DFT results

orthorhombic lanthanum titanium trioxide (Pnma, No. 62), u: 7.0, double counting: following, bands: pbesol, kelvin: 600 / PBEsol+DMFT at 600 K with U = 7 eV / minimum of the magnetic-ion character at the VBM and at the CBM (DMFT, 0 if gapless or if the gap is set by a wide band): 83 %
Ba1 Co2 N2 Sn1 (P1, No. 1) / DFT-r2SCAN (remark: the magnetic order is undecided) / magnetization M: 0.57 Bohr magnetons per atom
Li4HfF8 (Pnma), (111) surface / DFT-r2SCAN / surface energy γ: 0.51 J/m^2
Al1 Nb1 O6 Pt1 (P21212, No. 18) / DFT-r2SCAN / mass density: 7.37 g/cm^3 / energy above the convex hull of competing phases: 17 meV/atom / cohesive energy: 5.89 eV/atom
B4 C3 Ti3 W2 (P-6m2, No. 187) / DFT-r2SCAN / mass density: 8.58 g/cm^3 / energy above the convex hull of competing phases: 133 meV/atom / cohesive energy: 7.12 eV/atom / N(EF): 0.33 per eV per atom
CuGaCl4 (I-4) / DFT-r2SCAN / magnetization M: 0.00 Bohr magnetons per atom
Na1 O4 V1 Y1 (P-421m, No. 113) / r2SCAN+U / mass density: 4.45 g/cm^3 / energy above the convex hull of competing phases: 24 meV/atom
As1 H1 Mn2 P2 Sr2 (Cmcm, No. 63) / DFT-r2SCAN / max. atomic moment: 3.93 μ_B / Js: 0.00 T / energy change from FM to the most stable non-FM ordering: -339 meV per magnetic atom
Cu1 Fe1 Hf2 O6 (P21/c, No. 14) / r2SCAN+U / E_form: -2.77 eV/atom
Mn4 Nb1 P5 (P-6m2, No. 187) / DFT-r2SCAN / E_form: -0.67 eV/atom
Fe2 K2 O3 (P21/c, No. 14) / r2SCAN+U / bulk elastic modulus: 73 GPa
Ga1 Mn2 Ni3 (P-3m1, No. 164) / DFT-r2SCAN / mass density: 8.21 g/cm^3 / energy above the convex hull of competing phases: 170 meV/atom / cohesive energy: 4.06 eV/atom / N(EF): 0.39 per eV per atom
K2Nb4O11 (P1) / DFT-r2SCAN / calculated Eg: 2.80 eV
Co1 Pd5 Se4 (I222, No. 23) / DFT-r2SCAN (remark: the magnetic order is undecided) / max. atomic moment: 1.41 μ_B / Js: 0.00 T / magnitude of the spin polarization at the Fermi level: 0.00 % / energy change from FM to the most stable non-FM ordering: -4 meV per magnetic atom
Na2HgSn (Cmcm) / DFT-r2SCAN / calculated Eg: 0.00 eV
Ga2 Ge3 N4 (P1, No. 1) / DFT-r2SCAN / cell volume per atom: 14.9 Å3/atom